Formula, Symmetry, Theory, Mean interatomic distance between copper and its 5 nearest neighbouring atoms [Å]
La2CuAuZn4Ge2, "Amm2, No. 38", GGA-PBEsol, 2.426